r2SCAN+rVV10 predicts that Ta-site Hf in Cr2TaW [P4/mmm, no. 123] (Hf doping level: 12.5%) has a D(E) averaged from about 0.4 eV below to about 0.4 eV above E_F of 0.642 states/eV per atom.
rVV10 gives Cu-site Ag in CuSiO3 (copper(II) metasilicate) [Pmma, no. 51] (1 out of 8) (remark: not the ground state) a net spin magnetisation per cell of 6 μB and a highest spin magnetic moment among all atomic sites of 0.665 μB.